vdW-DF2 predicts that Al4 Ni1 Rh1 Ru2 (space group Pmm2) (uniaxially strained by -1% along [100]) has an electronic density of states near the Fermi level (within about 0.2 eV) of 0.243 states/eV per atom, an energy difference ΔE with respect to the unstrained lattice of 1.072 meV/atom and a tension-positive uniaxial stress of -2.271 GPa.
DFT (PBEsol) predicts that Pd3 Pt4 Si1 (space group I4/mmm) has an electronic density of states near the Fermi level (within about 0.2 eV) of 1.000 states/eV per atom, a Voigt–Reuss–Hill shear modulus of 57.47 GPa, an isotropic Young's modulus in the Voigt–Reuss–Hill (VRH) scheme of 159.9 GPa, an elastic constant C11 of 283.3 GPa, an elastic constant C12 of 235.4 GPa and an elastic constant C13 of 216.9 GPa.